Computed values

## bare α-quartz SiO<sub>2</sub>(0001), closed by siloxane bridges, C atom (in C2H6N; bonded to 3 H and N; one of 2 alike) of the adsorbed product of the step SiMe3(NMe2) → SiMe3* + NMe2*, 0.70 nm⁻² coverage
HSE06 ΔSCF on r2SCAN+rVV10 geometries results
remark: not checked against measurements; the product may have lower forms
C 1s BE shift referenced to C attached to 3 H and one N in TMSDMA vapor: -0.07 eV